Ag (single atom) / free-standing 1L h-BN with one V_B, where the adatom comes to rest | r2SCAN+rVV10 | atoms-in-molecules (AIM) charge on Ag 0.79 e | Hirshfeld spin population of Ag, N↑ − N↓ 0.47 μB | total spin moment M$_{tot}$ 2 μB | d$_{min}$(Ag–N) 2.08 Å
one silver atom on free-standing monolayer 1H-TaS$_{2}$ with oxygen in place of one sulfur of the upper face, adsorbed from above | rev-vdW-DF2 | atoms-in-molecules (AIM) charge on Ag 0.53 e | Hirshfeld spin population of Ag, N↑ − N↓ 0.00 μB | total spin moment M$_{tot}$ 0 μB | d$_{min}$(Ag–S) 2.52 Å | d$_{min}$(Ag–Ta) 3.08 Å
WC in P-6m2, Ag migration by the vacancy mechanism, on C's site, paired with a vacancy of C | r2SCAN | Bader atomic charge of silver in the transition-state configuration -0.39 e | Ag magnetic moment at the saddle point 0.0 μB | V$_{rel}$ (saddle point) 16.0 Å^3 | shortest Ag–C separation in the transition-state geometry 2.10 Å | shortest Ag–W separation in the transition-state geometry 2.30 Å
one Ag atom on free-standing monolayer 1H-MoS2 with O in place of one S of the upper face, where it lands from above | r2SCAN+rVV10 | atoms-in-molecules (AIM) charge on Ag 0.36 e | Hirshfeld spin population of Ag, N↑ − N↓ 0.40 μB | total spin moment M$_{tot}$ 1 μB | d$_{min}$(Ag–O) 2.46 Å | d$_{min}$(Ag–S) 2.74 Å